| Crystal | Symmetry | System | Method | Remark | Mean change in bond length on relaxing from the ideal cut [%] | Largest distance between nuclei across the wire [Å] |
|---|---|---|---|---|---|---|
| Nb3Al | Pm-3n | free-standing 1.02 nm diameter [100] nanowire, 24 atoms per repeat, as Al6Nb18 | r²SCAN | magnetic here, unlike the bulk, perhaps spuriously | -2.3 | 9.0 |
| NiAl | Pm-3m, No. 221 | freestanding [110]-oriented nanowire, 1.94 nm in diameter,, modeled as a periodic Al51Ni51 cell of 102 atoms | r²SCAN | - | -0.7 | 18.7 |